DFT results

According to r²SCAN, Ba2CaSiO (C2/m) has a volume per atom of 27.7 Å³ per atom.
At the PBEsol level, Na2BaSnO4 (I-42m) shows a Θ_D (elastic) of 270.0 K.
At the r²SCAN level, Li3O4Rh (Cmmm) (-1% equibiaxial strain in (010)) shows a volume per atom of 8.7 Å³ per atom.
At the OFR2 level, ordered Hf0.5Ti0.5Cu2In (P4/mmm) shows a ΔE_f of -0.18 eV per atom.
At the r²SCAN level, InGa2B2As5 (R3m) (at 6 GPa) shows an a of 3.728 Å, a c of 47.01 Å, a crystal density of 5.727 g/cm³, a mean nearest-neighbour distance of 2.211 Å, a shortest In–neighbor distance in the first coordination shell of 2.479 Å and a maximum first-shell bond length around indium of 2.535 Å.
According to PBEsol0, F6GaInMn (P312) (-1.5% equibiaxial strain in (0001)) has a calculated band gap of 5.11 eV.
According to r²SCAN, ordered HfTe0.75Se0.25 (C2) has an a of 5.283 Å, a length of lattice vector b of 12.91 Å, a c of 5.279 Å, a crystal density of 10.84 g/cm³, a mean nearest-neighbour distance of 2.815 Å and an interaxial angle β in the conventional cell of 90.02 degrees.
According to vdW-DF-cx, chromium tetraphosphide (Immm) (remark: doubtful: it includes the strain energy of another functional's geometry) has a ΔE_f of 0.10 eV per atom.
At the rVV10 level, HfTiSnPtSe8 (P2/m) shows a ΔE_f of -0.68 eV per atom.
According to PET-OMat-S (machine-learned potential), ordered Sn0.5Si2Ge0.5C2 (Cm) has a ΔE_f of 0.19 eV per atom.
At the PBEsol level, silver thiophosphate (Pmn2_1) (+0.5% equibiaxial strain in (100)) shows a total energy per atom referenced to zero strain of 0.284 meV per atom and an average of the two in-plane principal stresses (tension taken as positive) of 0.442 GPa.
At the HSE06 level, Ru2Ta2W3 (R-3m) shows a density of states within about 0.2 eV of the Fermi energy of 0.580 states/eV per atom.
At the PBEsol level, I6PbTlY (P312) shows a calculated band gap of 2.83 eV.
At the AM05 level, AuCd2Pd (Fmmm) shows a volume per atom of 17.3 Å³ per atom.
According to MACE-MPA-0 (machine-learned potential), Se5SnZn4 (I4/mmm) has a ΔE_f of -0.39 eV per atom.
At the PET-OMAD-S (machine-learned potential) level, ordered Sc0.4In0.4Ga0.2N (R-3m) shows a ΔE_f of -0.77 eV per atom.
At the GW (G₀W₀@r²SCAN) level, GeHKO2 (Cmcm) shows a calculated lowest direct band-gap energy E_dir of 6.573 eV.
According to r²SCAN, Al2GaNP2 (Imm2) (remark: without LO-TO splitting) has a highest optical phonon frequency at Γ of 543 cm-1.
At the PET-OMat-S (machine-learned potential) level, HfN6Zr5 (P4/mmm) shows a lowest zone-center optical phonon frequency (negative if imaginary) of 79.16 cm-1.
In experiments on CaO (cubic, Fm-3m), the density is 3.34 g/cm³ (298 K). At the r²SCAN level, calcium oxide (P6_3/mmc) shows an a of 3.318 Å, a c of 5.821 Å, a crystal density of 3.356 g/cm³, a mean nearest-neighbour distance of 2.406 Å and an average distance from Ca to its 6 nearest neighbors of 2.406 Å.
At the PBEsol level, diplatinum silicide (I4/mmm) (remark: without LO-TO splitting) shows a highest optical phonon frequency at Γ of 341 cm-1.
At the PBEsol level, SrAgZnGa2 (I-4m2) shows a resistivity ρ at 300 K of 19.9 uOhm cm.
According to LDA, AuPt5 (P4/mmm) (at a pressure of 15 GPa) has a density of states within about 0.2 eV of the Fermi energy of 1.378 states/eV per atom.
According to rev-vdW-DF2, Sb3ScSe4Te2 (Pm) (remark: doubtful) has an electron effective mass m* of 0.16 m_e.